Calculated properties

With HSE06 hybrid DFT, we obtain for Co on Ge's site in diamond-cubic Ge in Fd-3m (at the measured lattice, charge -1, spin 1, about C3v symmetry, nucleus: Ge with 4 Ge at 2.45 to 2.46 Å, 6.14 Å from the atom with the most spin, mean of 3 alike) (remark: sensitive to the k-mesh; the isotropic part lacks core polarization) an isotropic ⁷³Ge hyperfine constant of -2.87 MHz and a ⁷³Ge dipolar hyperfine constant T (A∥ = a$_{iso}$ + 2T) of 0.20 MHz.